Task: estimate the DFT (r2SCAN) result for a Ga atom (bonded to 4 O; 3.62 Å from the defect) at interstitial H (charge -1; as a hydroxyl; nearest metals Ga at 2.4 Å, In at 2.8 Å, In at 2.8 Å, Ga at 2.9 Å and Zn at 2.9 Å) in a-InGaZnO4 at a low density of 5.53 g/cm³ (remark: not checked against measurements; a learned potential made the glass; it may ionize in a larger cell; metals trap two of the electrons, and in HSE06 such forms are almost never as stable as charge +1; includes a lasting rearrangement of the glass; without the cell's charged background, about 0.2 eV higher per unit of positive charge; with the core hole its sign may differ).
Answer: Ga 1s XPS binding energy shift (initial-state approximation) referenced to the mean of all Ga sites in the defect-free film 0.26 eV and initial-state chemical shift of the Ga 1s XPS binding energy from the same atom's defect-free value -0.01 eV